Calculated properties

Q: What does LDA give for Ni6Ga4AlIn [I4/mmm] (remark: doubtful: it includes the strain energy of another functional's geometry)?
A: The energy of mixing ΔE_mix (reference states: Ni₃Ga₂Al and Ni₃Ga₂In, both in space group P4/mmm) is 22.74 meV/atom.